| crystal | symmetry | functional | result |
|---|---|---|---|
| LuCuSi | P63/mmc | r²SCAN | ε2^inter(3 eV) 7.1; ε2^inter(5 eV) 11 |
| Zr10RhSb5 | I422 | r²SCAN | ε2^inter(0.5 eV) 71; ε2^inter(0.75 eV) 61; ε2^inter(1 eV) 42; ε2^inter(1.25 eV) 32; ε2^inter(1.5 eV) 25; ε2^inter(2 eV) 14 |
| NiMn2O6 | P-31m | r2SCAN+U | ε2^inter(0.5 eV) 13; ε2^inter(0.75 eV) 10; ε2^inter(1 eV) 16; ε2^inter(1.25 eV) 8.0; ε2^inter(1.5 eV) 3.7; ε2^inter(2 eV) 1.6 |
| ZrTaNb14 | Cmmm | r²SCAN | ε2^inter(0.5 eV) 92; ε2^inter(0.75 eV) 28; ε2^inter(1 eV) 17; ε2^inter(1.25 eV) 15; ε2^inter(1.5 eV) 15; ε2^inter(2 eV) 15 |